Computed values

Crystal; Case; Theory; Remark; Result
the gas-phase reaction Sn(NEt2)4 → SnH(NEt2)3 + EtN=CHMe; -; transition-state theory on r²SCAN-D4//PBE0-D3(BJ); not checked against measurements; "log10(k∞/s⁻¹) at 200 °C -7.6; log10(k∞/s⁻¹) at 300 °C -3.9; log10(k∞/s⁻¹) at 400 °C -1.4"
the transition state of the gas-phase ligand exchange SiHCl3 + Al(CH3)3 → SiCl3CH3 + AlH(CH3)2; singlet path; ωB97X-D3(BJ); -; "r(Al–H) for the bond being formed 1.68 angstrom; Mayer bond order of the forming Al-H bond 0.41"